Simulation summary

SrTiPt2Ga intermetallic (I-4m2, tetragonal)
functional: PET-MAD-S 1.6 (machine-learned potential)
isotropic shear modulus μ (Hill approximation): 34.50 GPa
modulus of elasticity (Hill average): 92.94 GPa
C11: 133.2 GPa
C12: 78.01 GPa
C13: 87.21 GPa
C33: 141.5 GPa

hafnium titanium aluminum boride (HfTi2AlB) (P4/mmm, tetragonal)
functional: PET-OMat-S (machine-learned potential)
isotropic shear modulus μ (Hill approximation): 90.93 GPa
modulus of elasticity (Hill average): 220.7 GPa
C11: 274.9 GPa
C12: 56.68 GPa
C13: 46.20 GPa
C33: 307.1 GPa

BaAgZnAl2 intermetallic (Imm2, orthorhombic)
functional: PET-MAD-S 1.6 (machine-learned potential)
isotropic shear modulus μ (Hill approximation): 22.91 GPa
modulus of elasticity (Hill average): 59.11 GPa
Poisson's ratio (Voigt–Reuss–Hill average): 0.290
polycrystalline longitudinal elastic wave velocity v_l: 3.850 km s⁻¹
aggregate shear-wave velocity V_S: 2.095 km s⁻¹
Debye characteristic temperature from elastic data: 244.0 K

L12 TiNi3 (Pm-3m, cubic)
functional: MACE-MPA-0 (machine-learned potential)
isotropic shear modulus μ (Hill approximation): 96.73 GPa
modulus of elasticity (Hill average): 250.1 GPa
C11: 303.5 GPa
C12: 150.4 GPa
C44: 113.1 GPa
Poisson's ratio (Voigt–Reuss–Hill average): 0.293

sodium iron sulfide (NaFeS2) (C2/m, monoclinic)
functional: hybrid DFT (HSE06)
remark: not the ground state; doubtful: it relaxed to a cell whose proportions differ from the given one's by over 8%
isotropic shear modulus μ (Hill approximation): 23.69 GPa
modulus of elasticity (Hill average): 59.75 GPa
maximum phonon frequency at Γ (simulation cell): 463.3 cm⁻¹
Poisson's ratio (Voigt–Reuss–Hill average): 0.261
polycrystalline longitudinal elastic wave velocity v_l: 4.766 km s⁻¹
aggregate shear-wave velocity V_S: 2.711 km s⁻¹

Ce2O2Te (P-3m1, trigonal)
functional: MACE-MPA-0 (machine-learned potential)
isotropic shear modulus μ (Hill approximation): 46.81 GPa
modulus of elasticity (Hill average): 117.2 GPa
C11: 123.6 GPa
C12: 43.41 GPa
C13: 56.36 GPa
C33: 155.7 GPa

ordered Hg0.4Zn0.6S0.2Te0.8 (R3m, rhombohedral)
functional: PET-MAD-S 1.6 (machine-learned potential)
isotropic shear modulus μ (Hill approximation): 18.10 GPa
modulus of elasticity (Hill average): 47.98 GPa
C11: 68.41 GPa
C12: 31.66 GPa
C13: 30.98 GPa
C33: 92.19 GPa

Dy4Ni4BiSb3 (P-43m)
functional: PET-OMat-S (machine-learned potential)
isotropic shear modulus μ (Hill approximation): 59.08 GPa
modulus of elasticity (Hill average): 145.5 GPa
C11: 187.5 GPa
C12: 41.89 GPa
C44: 51.35 GPa
Poisson's ratio (Voigt–Reuss–Hill average): 0.232

KAsS2 (P-3m1, trigonal)
functional: PET-OMAD-S+D3(BJ) (machine-learned potential)
isotropic shear modulus μ (Hill approximation): 29.74 GPa
modulus of elasticity (Hill average): 74.99 GPa
C11: 87.66 GPa
C12: 34.37 GPa
C13: 31.23 GPa
C33: 101.4 GPa

GaAlNP (P3m1, trigonal)
functional: SevenNet-l3i5 (machine-learned potential)
isotropic shear modulus μ (Hill approximation): 40.89 GPa
modulus of elasticity (Hill average): 108.1 GPa
C11: 143.6 GPa
C12: 73.71 GPa
C13: 72.04 GPa
C33: 197.5 GPa

Hf3S3SeTe2 (P31m, trigonal)
functional: rVV10
isotropic shear modulus μ (Hill approximation): 21.03 GPa
modulus of elasticity (Hill average): 52.11 GPa
C11: 105.2 GPa
C12: 22.25 GPa
C13: 10.74 GPa

ordered Mg1.5Cd0.5OS (C2, monoclinic)
functional: SevenNet-l3i5+D3(BJ) (machine-learned potential)
isotropic shear modulus μ (Hill approximation): 23.11 GPa
modulus of elasticity (Hill average): 62.72 GPa
Poisson's ratio (Voigt–Reuss–Hill average): 0.357
polycrystalline longitudinal elastic wave velocity v_l: 5.520 km s⁻¹
aggregate shear-wave velocity V_S: 2.604 km s⁻¹
Debye characteristic temperature from elastic data: 338.4 K

In2CF2 (P-3m1, trigonal)
functional: DFT (LDA)
isotropic shear modulus μ (Hill approximation): 58.52 GPa
modulus of elasticity (Hill average): 153.8 GPa
C11: 222.7 GPa
C12: 85.22 GPa
C13: 109.8 GPa
C33: 182.9 GPa

platinum germanide (PtGe2) (Fm-3m, cubic)
functional: MACE-MPA-0 (machine-learned potential)
isotropic shear modulus μ (Hill approximation): 29.26 GPa
modulus of elasticity (Hill average): 81.14 GPa
C11: 158.6 GPa
C12: 99.73 GPa
C44: 29.14 GPa
Poisson's ratio (Voigt–Reuss–Hill average): 0.387

Ta2W3Ni intermetallic (R-3m, rhombohedral)
functional: MACE-MPA-0 (machine-learned potential)
isotropic shear modulus μ (Hill approximation): 97.48 GPa
modulus of elasticity (Hill average): 261.9 GPa
C11: 454.2 GPa
C12: 245.2 GPa
C13: 189.9 GPa
C33: 373.8 GPa

Cd2HgSe2Te (Cm)
functional: DFT-PBEsol
isotropic shear modulus μ (Hill approximation): 13.97 GPa
modulus of elasticity (Hill average): 38.15 GPa
Poisson's ratio (Voigt–Reuss–Hill average): 0.366
polycrystalline longitudinal elastic wave velocity v_l: 3.185 km s⁻¹
aggregate shear-wave velocity V_S: 1.465 km s⁻¹
Debye characteristic temperature from elastic data: 157.8 K

ordered ZnS0.2Te0.8 (I-4, tetragonal)
functional: Stillinger-Weber (force field)
isotropic shear modulus μ (Hill approximation): 26.68 GPa
modulus of elasticity (Hill average): 70.97 GPa
C11: 104.4 GPa
C12: 53.78 GPa
C13: 54.38 GPa
C33: 94.25 GPa

ZnSiN2 (R3m, rhombohedral)
functional: PET-OMAD-S+D3(BJ) (machine-learned potential)
isotropic shear modulus μ (Hill approximation): 93.14 GPa
modulus of elasticity (Hill average): 240.4 GPa
C11: 341.0 GPa
C12: 120.5 GPa
C13: 104.7 GPa
C33: 382.4 GPa

ZnInAsS (R3m)
functional: DFT-PBEsol
isotropic shear modulus μ (Hill approximation): 26.82 GPa
modulus of elasticity (Hill average): 70.18 GPa
C11: 100.7 GPa
C12: 42.24 GPa
C13: 37.25 GPa
C33: 115.5 GPa

Ba2SrAg intermetallic (P4/mmm, tetragonal)
functional: PET-MAD-S 1.6 (machine-learned potential)
isotropic shear modulus μ (Hill approximation): 8.79 GPa
modulus of elasticity (Hill average): 21.89 GPa
C11: 30.95 GPa
C12: 3.58 GPa
C13: 8.00 GPa
C33: 27.87 GPa

Hf2ZrPbO8 (I-4)
functional: DFT-PBEsol
isotropic shear modulus μ (Hill approximation): 50.83 GPa
modulus of elasticity (Hill average): 139.8 GPa
maximum phonon frequency at Γ (simulation cell): 673.6 cm⁻¹
Poisson's ratio (Voigt–Reuss–Hill average): 0.375
polycrystalline longitudinal elastic wave velocity v_l: 5.191 km s⁻¹
aggregate shear-wave velocity V_S: 2.321 km s⁻¹

SrGaScS4 (P4/nbm)
functional: DFT-PBEsol
isotropic shear modulus μ (Hill approximation): 17.76 GPa
modulus of elasticity (Hill average): 45.90 GPa
C11: 61.05 GPa
C12: 15.92 GPa
C13: 18.55 GPa

CoPtFe (Imm2)
functional: PET-OMat-S (machine-learned potential)
isotropic shear modulus μ (Hill approximation): 141.7 GPa
modulus of elasticity (Hill average): 340.3 GPa
Poisson's ratio (Voigt–Reuss–Hill average): 0.201
polycrystalline longitudinal elastic wave velocity v_l: 5.153 km s⁻¹
aggregate shear-wave velocity V_S: 3.154 km s⁻¹
Debye characteristic temperature from elastic data: 452.3 K

potassium sodium gold oxide (K2NaAuO) (P4/mmm, tetragonal)
functional: MACE-MPA-0 (machine-learned potential)
isotropic shear modulus μ (Hill approximation): 14.32 GPa
modulus of elasticity (Hill average): 35.89 GPa
C11: 41.35 GPa
C12: 7.08 GPa
C13: 16.72 GPa
C33: 63.07 GPa

strontium aluminum oxide (Sr3Al2O6) (I4/mmm, tetragonal)
functional: MACE-MPA-0 (machine-learned potential)
isotropic shear modulus μ (Hill approximation): 70.14 GPa
modulus of elasticity (Hill average): 176.1 GPa
C11: 188.2 GPa
C12: 126.5 GPa
C13: 58.56 GPa
C33: 218.4 GPa

Pb6SSe5 (C2/m, monoclinic)
functional: DFT-PBEsol
isotropic shear modulus μ (Hill approximation): 30.49 GPa
modulus of elasticity (Hill average): 77.08 GPa
Poisson's ratio (Voigt–Reuss–Hill average): 0.264
polycrystalline longitudinal elastic wave velocity v_l: 3.393 km s⁻¹
aggregate shear-wave velocity V_S: 1.921 km s⁻¹

L10 TiAl
functional: PET-OMAD-S (machine-learned potential)
isotropic shear modulus μ (Hill approximation): 62.61 GPa
modulus of elasticity (Hill average): 157.2 GPa
C11: 171.3 GPa
C12: 59.10 GPa
C13: 83.79 GPa
C33: 167.8 GPa
experimental value: TiAl (γ, P4/mmm): shear modulus 70.1 GPa, Young's modulus 175 GPa

Hf3TaC (Pm-3m)
functional: SevenNet-l3i5 (machine-learned potential)
isotropic shear modulus μ (Hill approximation): 42.93 GPa
modulus of elasticity (Hill average): 116.1 GPa
C11: 231.8 GPa
C12: 81.04 GPa
C44: 28.90 GPa
Poisson's ratio (Voigt–Reuss–Hill average): 0.353

ZrRhAuZn intermetallic (I-4m2, tetragonal)
functional: MACE-MPA-0 (machine-learned potential)
isotropic shear modulus μ (Hill approximation): 44.27 GPa
modulus of elasticity (Hill average): 121.6 GPa
C11: 182.6 GPa
C12: 147.1 GPa
C13: 141.6 GPa
C33: 215.2 GPa

ordered In0.5Al0.5P0.5As0.5 (P222_1, orthorhombic)
functional: DFT (r2SCAN)
isotropic shear modulus μ (Hill approximation): 38.97 GPa
modulus of elasticity (Hill average): 99.22 GPa
Poisson's ratio (Voigt–Reuss–Hill average): 0.273
Vickers hardness (empirical model): 5.884 GPa
polycrystalline longitudinal elastic wave velocity v_l: 5.415 km s⁻¹

Ti3InN (Pm-3m)
functional: DFT-PBEsol
isotropic shear modulus μ (Hill approximation): 33.76 GPa
modulus of elasticity (Hill average): 94.90 GPa
C11: 192.8 GPa
C12: 154.4 GPa
C44: 49.27 GPa
Poisson's ratio (Voigt–Reuss–Hill average): 0.405

WRh6Sn (P4/mmm)
functional: PET-OMat-S (machine-learned potential)
isotropic shear modulus μ (Hill approximation): 112.0 GPa
modulus of elasticity (Hill average): 287.3 GPa
C11: 344.0 GPa
C12: 161.5 GPa
C13: 163.4 GPa
C33: 317.0 GPa